First-principles data

formula; symmetry; system; theory; remark; result
NbRbSe2; P63/mmc; -; r2SCAN+rVV10; -; bulk modulus B0 66 GPa
GaMg2NaTe4; I-4; -; r2SCAN+rVV10; -; magnetic moment per atom 0.0 μB/atom
Ga2Pt3Si4; P-3m1; -; r2SCAN; -; "density 9.46 g/cm3; ΔE vs. competing phases -5 meV atom⁻¹; cohesive energy 5.14 eV atom⁻¹; N(EF) 0.20 per eV per atom"
B4C7Ti9; R-3m; -; r2SCAN; -; "modulus of rigidity (G) 209 GPa; E-modulus 493 GPa"
AsIn7P6; Cmc21; -; r2SCAN+rVV10; -; ΔE vs. competing phases 7 meV atom⁻¹
Ti2Ga2N; P-3m1; -; r2SCAN; -; "density 6.10 g/cm3; ΔE vs. competing phases 118 meV atom⁻¹; cohesive energy 4.93 eV atom⁻¹; N(EF) 0.43 per eV per atom"
Gd4Sb3; I-43d; -; r2SCAN+rVV10; -; "largest local moment 7.37 Bohr magnetons; net magnetization 1.82 T; absolute spin polarisation at the Fermi level 100 %; FM stabilisation energy against the most favourable competing order 87 meV per magnetic atom"
Sn3SiO4(PO4)2; P1; gap: HSE06; the Bethe-Salpeter equation (on r2SCAN's bands); -; "lowest singlet exciton binding energy from the Bethe–Salpeter equation 0.935 eV; energy of the first bright exciton relative to the lowest singlet exciton 0.000 meV; energy difference ΔE between the first non-dark singlet state and the lowest singlet state 0.000 meV; total oscillator strength f_tot of the first bright exciton 0.40 per nm³; f_osc (first bright exciton, optimal polarization) 1.2 per nm³; exciton singlet–triplet splitting 1443.4 meV"
AgF6V; C2/m; compare: structure; LDA; -; "LDA equilibrium volume 13.34 Å³/atom; energy of formation ΔEf (DFT-LDA) -2.473 eV atom⁻¹"
HfSi6Zr11; Fmm2; -; r2SCAN; -; heat of formation -0.8 eV atom⁻¹
Sr7Cu16SnO24; Pmm2; -; r2SCANh; -; heat of formation -1.5 eV atom⁻¹
GaTe4Y5 (31-2) surface; C2/m; -; RPBE; on (31−2), N next to Y, H to Ga and Y; "RPBE energy barrier for dissociative chemisorption of NH3(g) 0.25 eV; ΔE‡(NH3* dissociation, RPBE) 0.99 eV; RPBE transition-state energy for NH3 dissociation 0.25 eV; DFT-RPBE energy of side-by-side NH3 dissociation products -0.71 eV"
B8Hf3Mg; P6/mmm; -; r2SCAN; -; "modulus of rigidity (G) 223 GPa; E-modulus 505 GPa"
rock-salt HfC; Fm-3m; (100) surface, sites: 1; RPA, on RPBE's structures; -; oxygen adsorption energy in the random phase approximation -0.09 eV
radium telluride; P63/mmc; -; r2SCAN+rVV10; -; bulk modulus B0 29 GPa
O6Th2Zr; P-3m1; -; r2SCAN; -; bulk modulus B0 208 GPa
CaF8Gd4Li4Mg3O16Si4; P1; -; HSE06; -; computed band gap 5.9 eV
Al4Co3Mn (10-11) surface; R-3m; -; r2SCAN; -; vacuum work function 3.8 eV
bismuth oxysulfide; I4/mmm; -; r2SCAN+rVV10; -; magnetic moment per atom 0.0 μB/atom
Gd2Ti2O7; Fd-3m; -; r2SCAN; -; "weighted surface energy of the Wulff shape 1.17 J m-2; Wulff shape flatness 1; elongation of the equilibrium morphology 1; sphericity of the Wulff shape 0.93; E_form (5 nm NP) -3.477 eV atom⁻¹"
NiO8Tc2; C2/m; -; r2SCAN+U+rVV10; -; computed band gap 3.2 eV
Cu2GeNbSiZr; I4mm; -; r2SCAN; -; "modulus of rigidity (G) 98 GPa; E-modulus 245 GPa"
C2TeY2 (11-2) surface; C2/m; -; r2SCAN+rVV10; -; surface energy per unit area 0.7 J m-2
F31HSn8Sr8; P1; -; r2SCAN+rVV10; -; "density 4.89 g/cm3; ΔE vs. competing phases 8 meV atom⁻¹; cohesive energy 4.81 eV atom⁻¹"